crystal & space group & method & result \\
\hline
3R-calcium digermanide & - & r2SCAN+rVV10 & atomic volume 23.6 Å^3/atom \\
indium boride (In3B4) & R-3m, #166 & DFT (r2SCAN) & E_form 0.24 eV atom⁻¹ \\